Relaxed structures from a DFT study of F on N's site at the perfect basal screw dislocation in GaN (P63mc)

They can include metastable forms and reference structures, such as a clean host or a free molecule. Learned potentials proposed many of the starting structures, and made any amorphous part.

The defect in the perfect supercell (FGa288N287, charge -2), relaxed in r2SCAN:
576
Lattice="16.5425 -15.5511 0 16.5425 15.5511 0 0 0 12.7345" pbc="T T T"
N 12.861 -8.411 -0.001
N 23.894 -8.419 -0.001
Ga 9.188 -7.778 0.002
N 9.192 -5.826 0.003
N 14.705 -5.827 0
N 20.217 -5.833 -0.001
N 25.732 -5.827 0.004
Ga 7.355 -5.189 0.007
Ga 12.867 -5.187 0.001
Ga 23.893 -5.19 0.002
N 7.358 -3.236 0.007
N 12.868 -3.234 0.002
N 18.379 -3.238 0
N 23.891 -3.237 0.001
N 29.414 -3.23 0.009
Ga 3.671 -2.599 0.02
Ga 9.195 -2.595 0.004
Ga 14.706 -2.596 0.001
Ga 20.216 -2.599 0.001
Ga 25.728 -2.598 0.002
N 9.197 -0.642 0.002
N 14.705 -0.643 0.002
N 20.214 -0.646 0.002
Ga 7.361 -0.003 0.004
Ga 12.869 -0.002 0.003
Ga 18.377 -0.005 0.002
Ga 23.882 -0.006 0
N 18.377 1.948 0.004
N 23.886 1.948 0.001
N 12.867 1.951 0.002
Ga 9.193 2.589 0.001
Ga 14.704 2.591 0.003
Ga 20.214 2.586 0.003
N 9.191 4.542 0.001
N 14.705 4.545 0.006
N 20.215 4.539 0.005
N 25.728 4.542 0
Ga 7.352 5.179 0
Ga 12.869 5.187 0.004
Ga 18.379 5.182 0.007
Ga 23.89 5.18 0.003
N 12.872 7.142 0.006
N 18.38 7.134 0.012
N 23.894 7.133 0.004
Ga 9.19 7.771 0.002
Ga 14.71 7.789 0.014
Ga 20.213 7.78 0.01
N 14.717 9.748 0.024
N 20.211 9.736 0.015
Ga 12.872 10.369 0.011
Ga 18.375 10.405 0.042
Ga 14.716 12.965 0.024
N 18.368 12.373 0.069
F 0.473 -0.122 0.833
N 15.553 -13.54 1.589
Ga 17.448 -13.014 1.566
N 11.941 -11.005 1.589
N 17.453 -11.045 1.575
Ga 15.621 -10.379 1.584
Ga 21.135 -10.38 1.596
N 10.107 -8.417 1.594
N 15.623 -8.425 1.587
N 21.136 -8.426 1.591
Ga 11.943 -7.774 1.591
Ga 17.46 -7.785 1.586
Ga 22.974 -7.784 1.591
N 6.439 -5.83 1.599
N 11.948 -5.824 1.593
N 17.461 -5.832 1.59
N 22.974 -5.83 1.592
Ga 10.11 -5.186 1.595
Ga 15.624 -5.19 1.591
Ga 21.135 -5.193 1.591
Ga 26.652 -5.188 1.595
N 4.604 -3.241 1.602
N 10.113 -3.234 1.595
N 15.623 -3.237 1.592
N 21.134 -3.239 1.592
N 26.649 -3.234 1.594
Ga 6.439 -2.599 1.6
Ga 11.95 -2.596 1.594
Ga 17.461 -2.598 1.592
Ga 22.971 -2.6 1.593
Ga 28.487 -2.594 1.596
N 6.437 -0.645 1.588
N 11.95 -0.643 1.594
N 17.46 -0.645 1.594
N 22.968 -0.646 1.593
N 28.468 -0.637 1.592
Ga 4.596 -0.012 1.608
Ga 10.114 -0.003 1.594
Ga 15.623 -0.004 1.594
Ga 21.131 -0.007 1.594
Ga 26.628 -0.003 1.593
Ga 31.832 0.121 1.557
N 4.596 1.94 1.578
N 15.622 1.949 1.595
N 21.132 1.947 1.594
N 10.111 1.95 1.592
N 26.638 1.95 1.591
Ga 6.433 2.583 1.592
Ga 11.949 2.591 1.594
Ga 17.459 2.588 1.595
Ga 22.969 2.586 1.594
Ga 28.473 2.595 1.588
N 6.432 4.536 1.59
N 11.949 4.545 1.595
N 17.46 4.541 1.598
N 22.973 4.539 1.595
Ga 10.11 5.181 1.593
Ga 15.623 5.183 1.598
Ga 21.135 5.177 1.595
Ga 26.644 5.182 1.592
N 10.111 7.134 1.594
N 15.625 7.136 1.601
N 21.139 7.128 1.595
Ga 11.949 7.776 1.597
Ga 17.463 7.774 1.604
Ga 22.976 7.769 1.597
N 11.948 9.729 1.6
N 17.471 9.722 1.618
Ga 15.654 10.407 1.61
Ga 21.142 10.356 1.605
N 15.684 12.377 1.613
Ga 17.566 13.099 1.77
N 18.352 -13.736 3.125
Ga 1.799 -0.257 3.098
Ga 14.675 -12.929 3.203
N 14.693 -10.991 3.184
N 20.204 -11.049 3.173
Ga 12.855 -10.361 3.183
Ga 18.374 -10.393 3.166
N 12.862 -8.412 3.183
N 18.377 -8.435 3.175
N 23.895 -8.422 3.182
Ga 9.189 -7.779 3.187
Ga 14.705 -7.785 3.181
Ga 20.214 -7.788 3.18
N 9.193 -5.827 3.187
N 14.705 -5.831 3.183
N 20.216 -5.834 3.182
N 25.732 -5.828 3.186
Ga 7.355 -5.191 3.192
Ga 12.868 -5.188 3.185
Ga 18.379 -5.191 3.181
Ga 23.892 -5.192 3.185
N 7.359 -3.237 3.191
N 12.868 -3.236 3.185
N 18.379 -3.238 3.183
N 23.891 -3.239 3.185
N 29.415 -3.227 3.187
Ga 3.708 -2.631 3.22
Ga 9.195 -2.597 3.187
Ga 14.706 -2.597 3.184
Ga 20.216 -2.6 3.184
Ga 25.728 -2.599 3.186
N 3.728 -0.68 3.206
N 9.195 -0.644 3.184
N 14.705 -0.643 3.185
N 20.214 -0.646 3.185
N 25.721 -0.645 3.187
N 31.219 -0.634 3.186
Ga 7.355 -0.01 3.186
Ga 12.868 -0.003 3.185
Ga 18.377 -0.006 3.186
Ga 23.883 -0.007 3.186
Ga 29.358 0.002 3.202
N 7.353 1.944 3.18
N 12.866 1.95 3.185
N 18.377 1.948 3.187
N 23.887 1.947 3.185
N 29.388 1.953 3.184
Ga 3.639 2.53 3.165
Ga 9.191 2.587 3.184
Ga 14.704 2.589 3.186
Ga 20.214 2.586 3.187
Ga 25.722 2.588 3.185
N 9.191 4.54 3.184
N 14.704 4.541 3.188
N 20.217 4.538 3.189
N 25.729 4.541 3.185
Ga 7.352 5.176 3.182
Ga 12.868 5.184 3.187
Ga 18.379 5.177 3.191
Ga 23.89 5.177 3.187
N 12.87 7.138 3.188
N 18.382 7.129 3.196
N 23.894 7.129 3.188
Ga 9.19 7.77 3.185
Ga 14.708 7.782 3.188
Ga 20.227 7.754 3.194
N 14.713 9.739 3.187
N 20.243 9.697 3.199
Ga 18.399 10.314 3.224
Ga 12.872 10.368 3.189
Ga 14.718 12.953 3.188
N 18.443 12.219 3.294
Ga 17.468 -13.019 4.724
N 15.613 -13.61 4.764
N 11.94 -11.008 4.774
N 17.461 -11.048 4.753
Ga 15.629 -10.377 4.772
Ga 21.129 -10.391 4.761
N 10.108 -8.418 4.778
N 15.625 -8.424 4.773
N 21.134 -8.434 4.767
Ga 11.945 -7.777 4.777
Ga 17.462 -7.786 4.767
Ga 22.972 -7.787 4.772
N 6.445 -5.835 4.786
N 11.949 -5.826 4.777
N 17.462 -5.833 4.772
N 22.973 -5.833 4.776
Ga 10.111 -5.188 4.779
Ga 15.624 -5.191 4.774
Ga 21.135 -5.194 4.774
Ga 26.652 -5.19 4.778
N 4.627 -3.255 4.81
N 10.114 -3.235 4.779
N 15.623 -3.237 4.776
N 21.134 -3.24 4.775
N 26.65 -3.237 4.777
Ga 6.45 -2.6 4.79
Ga 11.951 -2.596 4.777
Ga 17.461 -2.598 4.775
Ga 22.971 -2.6 4.776
Ga 28.488 -2.602 4.78
N 0.912 -0.68 4.81
N 6.451 -0.648 4.784
N 11.951 -0.643 4.777
N 17.459 -0.645 4.777
N 22.968 -0.647 4.777
N 28.47 -0.647 4.785
Ga 4.607 -0.016 4.782
Ga 10.114 -0.004 4.776
Ga 15.623 -0.004 4.777
Ga 21.131 -0.007 4.777
Ga 26.633 -0.005 4.78
Ga 32.178 -0.011 4.774
N 4.589 1.937 4.762
N 10.111 1.949 4.775
N 15.621 1.949 4.778
N 21.132 1.946 4.779
N 26.64 1.948 4.777
Ga 6.427 2.581 4.768
Ga 11.948 2.589 4.777
Ga 17.459 2.587 4.779
Ga 22.969 2.584 4.778
Ga 28.474 2.592 4.779
N 6.43 4.535 4.771
N 11.948 4.543 4.778
N 17.459 4.54 4.783
N 22.974 4.537 4.779
Ga 10.11 5.18 4.776
Ga 15.62 5.178 4.781
Ga 21.136 5.172 4.783
Ga 26.645 5.181 4.777
N 10.111 7.133 4.776
N 15.618 7.13 4.782
N 21.142 7.122 4.789
Ga 11.949 7.774 4.779
Ga 17.459 7.755 4.794
Ga 22.978 7.765 4.783
N 11.95 9.728 4.78
N 17.456 9.698 4.81
Ga 21.149 10.348 4.793
Ga 15.626 10.357 4.789
N 15.623 12.311 4.787
Ga 17.474 12.92 4.821
N 18.381 -13.612 6.34
Ga 18.377 -10.388 6.344
Ga 1.848 -0.014 6.346
Ga 14.702 -12.967 6.36
N 14.702 -11.014 6.36
N 20.217 -11.019 6.36
Ga 12.864 -10.371 6.364
N 12.866 -8.419 6.366
N 18.378 -8.431 6.356
N 23.894 -8.422 6.364
Ga 9.19 -7.78 6.371
Ga 14.705 -7.781 6.363
Ga 20.216 -7.79 6.359
N 9.195 -5.828 6.372
N 14.705 -5.829 6.365
N 20.217 -5.835 6.365
N 25.733 -5.828 6.37
Ga 7.358 -5.191 6.377
Ga 12.868 -5.188 6.368
Ga 18.38 -5.192 6.364
Ga 23.893 -5.192 6.367
N 7.366 -3.239 6.381
N 12.869 -3.235 6.369
N 18.378 -3.239 6.366
N 23.891 -3.239 6.367
N 29.408 -3.235 6.373
Ga 3.685 -2.61 6.383
Ga 9.2 -2.596 6.374
Ga 14.706 -2.596 6.368
Ga 20.215 -2.599 6.367
Ga 25.729 -2.6 6.369
N 3.685 -0.656 6.372
N 9.201 -0.643 6.371
N 14.706 -0.643 6.369
N 20.213 -0.646 6.368
N 25.721 -0.646 6.369
N 31.236 -0.644 6.358
Ga 7.365 -0.005 6.369
Ga 12.869 -0.003 6.368
Ga 18.376 -0.006 6.369
Ga 23.884 -0.007 6.369
Ga 29.402 -0.004 6.368
N 7.353 1.948 6.361
N 18.376 1.948 6.371
N 23.887 1.946 6.37
N 29.403 1.95 6.363
N 12.866 1.95 6.369
Ga 3.675 2.579 6.353
Ga 9.191 2.588 6.365
Ga 14.704 2.588 6.371
Ga 20.213 2.584 6.371
Ga 25.723 2.587 6.369
N 9.19 4.541 6.367
N 14.704 4.542 6.374
N 20.216 4.536 6.375
N 25.728 4.54 6.369
Ga 7.35 5.176 6.362
Ga 12.866 5.181 6.371
Ga 18.379 5.174 6.377
Ga 23.891 5.177 6.372
N 12.865 7.134 6.372
N 18.381 7.124 6.385
N 23.896 7.129 6.375
Ga 9.19 7.77 6.368
Ga 14.704 7.771 6.377
Ga 20.219 7.762 6.378
N 14.704 9.724 6.381
N 20.224 9.713 6.383
Ga 18.385 10.348 6.391
Ga 12.867 10.363 6.375
N 18.393 12.295 6.412
Ga 14.704 12.953 6.375
N 15.622 -13.605 7.95
Ga 17.46 -12.962 7.926
N 17.459 -11.011 7.943
Ga 15.621 -10.372 7.95
Ga 21.138 -10.374 7.948
Ga 17.461 -7.783 7.948
N 0.912 -0.651 7.926
Ga 32.162 -0.008 7.947
N 4.599 1.946 7.947
N 11.943 -11.01 7.955
N 10.109 -8.418 7.962
N 15.622 -8.42 7.955
N 21.137 -8.422 7.952
Ga 11.947 -7.779 7.958
Ga 22.975 -7.782 7.956
N 6.437 -5.829 7.968
N 11.95 -5.827 7.96
N 17.461 -5.83 7.955
N 22.975 -5.83 7.959
Ga 10.112 -5.188 7.963
Ga 15.624 -5.188 7.957
Ga 21.136 -5.192 7.956
Ga 26.651 -5.189 7.962
N 4.605 -3.239 7.978
N 10.116 -3.235 7.965
N 15.623 -3.236 7.959
N 21.134 -3.239 7.958
N 26.649 -3.236 7.961
Ga 6.441 -2.6 7.967
Ga 11.952 -2.595 7.962
Ga 17.461 -2.598 7.959
Ga 22.971 -2.6 7.959
Ga 28.487 -2.597 7.963
N 6.445 -0.646 7.96
N 11.954 -0.642 7.961
N 17.459 -0.644 7.961
N 22.964 -0.647 7.958
N 28.48 -0.643 7.954
Ga 4.61 -0.008 7.95
Ga 10.118 -0.003 7.96
Ga 15.623 -0.004 7.961
Ga 21.129 -0.007 7.96
Ga 26.642 -0.006 7.958
N 15.621 1.95 7.963
N 21.13 1.946 7.963
N 26.645 1.948 7.958
N 10.112 1.95 7.957
Ga 6.437 2.587 7.952
Ga 11.949 2.59 7.961
Ga 17.459 2.588 7.965
Ga 22.967 2.586 7.961
Ga 28.483 2.589 7.954
N 6.434 4.539 7.956
N 11.948 4.543 7.963
N 17.459 4.54 7.969
N 22.971 4.539 7.963
Ga 10.11 5.181 7.959
Ga 15.622 5.181 7.966
Ga 21.134 5.177 7.966
Ga 26.648 5.18 7.959
N 10.11 7.133 7.96
N 15.622 7.134 7.97
N 21.137 7.129 7.971
Ga 11.948 7.773 7.965
Ga 17.461 7.769 7.975
Ga 22.975 7.769 7.966
N 11.948 9.726 7.967
N 17.462 9.721 7.984
Ga 15.625 10.364 7.973
Ga 21.141 10.359 7.973
N 15.623 12.318 7.971
Ga 17.465 12.948 7.982
N 18.383 -13.595 9.519
Ga 14.698 -12.963 9.538
N 14.7 -11.01 9.541
N 20.219 -11.008 9.543
Ga 12.862 -10.368 9.545
Ga 18.382 -10.364 9.531
N 12.865 -8.416 9.549
N 18.381 -8.415 9.541
N 23.895 -8.418 9.549
Ga 14.703 -7.775 9.545
Ga 20.219 -7.779 9.544
N 14.705 -5.824 9.549
N 20.218 -5.827 9.549
Ga 18.38 -5.191 9.548
N 3.687 -0.639 9.543
N 25.713 -0.646 9.542
N 31.238 -0.636 9.542
Ga 1.846 0.001 9.469
Ga 7.368 -0.004 9.546
Ga 23.879 -0.006 9.548
Ga 29.398 -0.003 9.542
N 7.359 1.949 9.544
N 29.402 1.951 9.547
Ga 3.681 2.592 9.534
Ga 9.196 2.59 9.549
Ga 25.72 2.589 9.547
N 25.727 4.542 9.55
Ga 7.354 5.18 9.546
Ga 9.188 -7.779 9.553
N 9.192 -5.826 9.555
N 25.733 -5.827 9.554
Ga 7.354 -5.189 9.559
Ga 12.868 -5.186 9.551
Ga 23.893 -5.19 9.551
N 7.358 -3.236 9.56
N 12.869 -3.234 9.553
N 18.378 -3.238 9.55
N 23.89 -3.238 9.551
N 29.409 -3.232 9.556
Ga 3.68 -2.597 9.563
Ga 9.196 -2.597 9.555
Ga 14.706 -2.596 9.552
Ga 20.216 -2.6 9.551
Ga 25.727 -2.599 9.552
N 9.201 -0.643 9.552
N 14.706 -0.643 9.553
N 20.213 -0.646 9.553
Ga 12.87 -0.002 9.553
Ga 18.377 -0.005 9.553
N 18.376 1.948 9.556
N 23.885 1.948 9.551
N 12.867 1.952 9.553
Ga 14.704 2.591 9.556
Ga 20.213 2.588 9.555
N 9.192 4.542 9.552
N 14.705 4.545 9.559
N 20.215 4.541 9.558
Ga 12.867 5.184 9.555
Ga 18.377 5.183 9.561
Ga 23.889 5.18 9.554
N 12.868 7.137 9.557
N 18.379 7.137 9.568
N 23.893 7.133 9.558
Ga 9.191 7.771 9.552
Ga 14.706 7.777 9.562
Ga 20.218 7.772 9.562
N 14.708 9.732 9.568
N 20.221 9.725 9.565
Ga 12.868 10.366 9.559
Ga 18.383 10.366 9.573
N 18.385 12.317 9.58
Ga 14.705 12.961 9.561
N 0.924 -0.635 11.039
N 15.621 -13.592 11.137
Ga 17.452 -12.928 11.096
N 11.939 -11.004 11.136
N 17.455 -10.989 11.122
Ga 15.616 -10.356 11.128
Ga 21.142 -10.363 11.131
N 10.107 -8.416 11.144
N 15.621 -8.409 11.136
N 21.138 -8.414 11.136
Ga 11.945 -7.776 11.14
Ga 17.462 -7.781 11.137
Ga 22.977 -7.779 11.141
N 11.948 -5.824 11.143
N 17.462 -5.829 11.14
N 22.975 -5.827 11.143
Ga 10.111 -5.187 11.146
Ga 15.624 -5.189 11.142
Ga 21.136 -5.192 11.142
Ga 26.651 -5.189 11.147
N 10.113 -3.234 11.147
N 15.624 -3.236 11.144
N 21.134 -3.238 11.143
N 26.648 -3.237 11.145
Ga 11.951 -2.595 11.145
Ga 17.461 -2.598 11.143
Ga 22.971 -2.599 11.143
Ga 28.487 -2.601 11.147
N 6.454 -0.646 11.14
N 11.951 -0.641 11.145
N 17.46 -0.645 11.145
N 22.967 -0.646 11.143
N 28.446 -0.647 11.113
Ga 4.638 0.001 11.116
Ga 10.115 -0.002 11.145
Ga 15.623 -0.004 11.145
Ga 21.13 -0.006 11.144
Ga 26.619 -0.003 11.13
Ga 32.159 0.006 11.133
N 15.622 1.95 11.146
N 21.131 1.947 11.145
N 4.606 1.953 11.126
N 10.111 1.951 11.143
N 26.636 1.95 11.138
Ga 6.445 2.592 11.135
Ga 11.949 2.591 11.146
Ga 17.459 2.589 11.147
Ga 22.968 2.588 11.144
Ga 28.47 2.596 11.13
N 6.436 4.543 11.139
N 11.949 4.545 11.148
N 22.971 4.541 11.146
Ga 10.11 5.182 11.144
Ga 21.133 5.182 11.15
Ga 26.643 5.183 11.141
N 10.111 7.135 11.145
Ga 11.949 7.776 11.149
Ga 22.973 7.773 11.149
N 6.432 -5.825 11.151
N 4.596 -3.229 11.159
Ga 6.439 -2.601 11.151
N 17.459 4.543 11.151
Ga 15.623 5.188 11.151
N 15.626 7.144 11.155
N 21.135 7.136 11.154
Ga 17.464 7.787 11.161
N 11.95 9.729 11.152
N 17.467 9.745 11.174
Ga 15.628 10.379 11.159
Ga 21.136 10.367 11.157
N 15.628 12.337 11.158
Ga 17.471 12.964 11.176
Ga 1.974 0.117 12.442
N 18.414 -13.542 12.672
Ga 14.671 -12.926 12.702
N 14.692 -10.988 12.718
N 20.227 -10.993 12.725
Ga 12.853 -10.36 12.729
Ga 18.377 -10.38 12.726
N 18.378 -8.426 12.729
Ga 14.703 -7.779 12.732
Ga 20.217 -7.787 12.732
Ga 18.38 -5.191 12.733
N 3.694 -0.635 12.72
N 25.72 -0.643 12.733
N 31.143 -0.634 12.683
Ga 29.323 0.002 12.695
N 7.354 1.95 12.731
N 29.382 1.957 12.723
Ga 3.709 2.62 12.721
Ga 25.721 2.589 12.733
